DFT results

crystal, space group, functional, cell volume per atom [Å³/atom]
Mo4SeTe7, P3m1, rev-vdW-DF2, 24.7
TaAs2, I4/mmm, DFT-PBE, 16.9